Simulation summary

Crystal  Symmetry  Case  Method  Result
Au₈Al₃  R3̄c  Al-site Pb (site 3 of 3), substitution level 1/12  DFT (r2SCAN)  substitution energy 1.72 eV
BaScCuTe₃  Cmcm  neutral Sc self-interstitial, 36-atom host supercell  DFT (r2SCAN)  largest shift of a host atom 0.319 Å
ZnBi₂O₄  C2/m  (010) face, 6.8 Å slab  HSE12s+SOC  theoretical band gap 3.37 eV
Ba₂SrMg₃O₆  C2  -  hybrid DFT (HSE06)  formation energy -2.64 eV per atom
MgZnSe2  Cm  neutral O interstitial, 24-atom cell, from the pure elements  DFT (r2SCAN)  formation energy -0.64 eV
Co₃NiCu₁₀  C2  -  MACE-MPA-0 (machine-learned potential)  transverse speed of sound in a polycrystal 2.601 km/s; elastic Debye temperature 382.4 K
NbMo  -  (110) film, about 9 Å thick  WC  density of states within about 0.2 eV of the Fermi level 0.925 states/eV per atom
La₂PAs  P4/mmm  (110) face, 12.1 Å slab  WC  density of states within about 0.2 eV of the Fermi level 0.060 states/eV per atom
Y₄Pt₄GaSn  P4/m  -  DFT-PBEsol  volume 21.0 Å³ per atom
Mg15Mn  P-6m2  -  HISS  density of states within about 0.4 eV of the Fermi level 0.322 states/eV per atom; spin polarisation near the Fermi level -4.53 %; largest spin moment on one atom 4.734 μB
Ga₅N₂P₃  Cm  -  DFT (r2SCAN)  theoretical gap between filled and empty levels 0.000 eV
Co4FeNi3  P-6m2  -  MEAM (force field)  volume 11.1 Å³ per atom